PBEsol on HSE06 geometries gives the zirconium-barium pair (Zr_Hf–Ba_Hf) in m-HfO2 (charge -1, spin 1/2, about C1 symmetry, nucleus: Hf with 7 O at 2.04 to 2.21 Å, 2.16 Å from the atom with the most spin) (remark: this charge is never the stable one; the isotropic part lacks core polarization) a Hf-177 isotropic HFCC of -8.51 MHz and a dipolar ¹⁷⁷Hf hyperfine coupling constant T (A∥ = a_iso + 2T) of -0.40 MHz.
HSE06 on r2SCAN geometries predicts that a Ga atom (with a share of the trapped electrons; neighbours O at 1.88, 1.90, 2.06 and 2.08 Å; nearest metal Ga at 2.41 Å; 3.46 Å from the defect) at interstitial H (charge -1; as a hydroxyl; nearest metals Ga at 2.4 Å, Ga at 2.6 Å, Ga at 2.6 Å, Ga at 2.7 Å and Ga at 2.8 Å) in amorphous form of Ga2O3 (remark: such values missed their lab check; a learned potential made the glass; metals trap two of the electrons; includes a lasting rearrangement of the glass) has a ⁷¹Ga C_Q of -26.1 MHz and a ηQ of 0.59.
binary-encounter-Bethe (BEB) theory on G0W0 levels//ωB97X-D3(BJ) predicts that gaseous Ni(EtCp) (name: (ethylcyclopentadienyl)nickel) (remark: not checked against measurements) has a total electron ionization cross section at 8 eV of 0.226 Å², a total electron ionization cross section at 10 eV of 1.02 Å², a total electron ionization cross section at 12 eV of 1.97 Å², a total electron ionization cross section at 15 eV of 4.33 Å², a total electron ionization cross section at 20 eV of 8.85 Å² and a total electron ionization cross section at 30 eV of 15.5 Å².
PBEsol on rescaled r2SCAN geometries predicts that an additional F atom in a-Ta36Si14N50 (average over simulation cells, zero-point energy not included) (remark: not checked against measurements; a cell of the glass isn't fully settled; the settled glass's own saddles weren't calculated, which makes the barrier unsure; a most stable site has a host atom moved to another place, and a lower one may have been missed; for H in metallic glasses such barriers are mostly above the measured ones; a learned potential made the glass) has an activation energy of the diffusion coefficient of 2.45 eV.